Computed values

Crystal; Space group; Method; net magnetization [Bohr magnetons per atom]
Cs2PdBr6; Fm-3m; GGA-PBE; 0.00